compound, space group, case, theory, remark, result
Ga5PAs4(100) surface, No. 44, slab thickness = 6.0 Å, PBEsol, -, surface energy per unit area 0.77 J/m²
Mg4IrCu, No. 123, -, vdW-DF, doubtful: it includes the strain energy of another functional's geometry, formation enthalpy -0.24 eV atom⁻¹
WPd2, I4/mmm, "neutral Pd vacancy, 27-atom cell, Pd-rich", PBEsol, -, defect formation energy 2.43 eV
ScNbPt2Sn2, No. 31, -, r2SCAN, -, bulk modulus K 144 GPa
Ca2Pb(100) surface, No. 62, slab thickness = 7.4 Å, r2SCAN, doubtful: it includes the strain energy of another functional's geometry, surface energy per unit area 0.64 J/m²
HfTi3As2P2, No. 156, -, LDA, -, electronic density of states near the Fermi level (within about 0.4 eV) 0.394 states/eV per atom
Pt2CuGa, I4/mmm, -, MS-PBEl, -, electronic density of states near the Fermi level (within about 0.2 eV) 0.255 states/eV per atom; ⟨vF⟩ 9.523 10⁵ m/s
chalcopyrite CuBSe2, -, "Pd substituting for Cu, doped with 25% palladium", LMBJ, -, total spin magnetic moment of the cell 1 Bohr magnetons; largest local spin magnetic moment μ_spin 0.492 Bohr magnetons
HfTiSSe3, No. 12, "freestanding sheet, 2-layer", HSE06+D3, -, valence band maximum below the vacuum level 5.84 eV
HfTiPdCu, P4mm, "(110) surface, 9.1 Å film", PET-OMat-S (machine-learned potential), -, surface energy per unit area 1.64 J/m²
Y2Sc2GaN5, No. 166, "neutral vacancy on the N sublattice (next to 6 Y), 30-site supercell, all Δμ = 0 relative to the elemental phases", HSE06, doubtful: it includes the strain energy of another functional's geometry, defect formation energy 4.08 eV
ScCu5, F-43m, "Ta substituting for Sc, 1 in 4", optPBE-vdW, -, electronic density of states near the Fermi level (within about 0.4 eV) 0.510 states/eV per atom
ZrNbNiP(010) surface, No. 11, slab thickness = 8.9 Å, PBEsol, -, surface energy per unit area 2.52 J/m²
RaNa2SiS4, No. 121, -, HSE06, -, calculated band gap Eg 4.09 eV
SrPtZn, P-6m2, "Ni substituting for Zn, 1 in 8", r2SCAN+rVV10, -, electronic density of states near the Fermi level (within about 0.4 eV) 0.441 states/eV per atom
CuGa5O8, No. 216, "neutral interstitial H atom, supercell of 28 atoms", PBEsol, -, electronic density of states near the Fermi level (within about 0.4 eV) 0.058 states/eV per atom; total spin magnetic moment of the cell 0.000 Bohr magnetons; largest local spin magnetic moment μ_spin 0.000 Bohr magnetons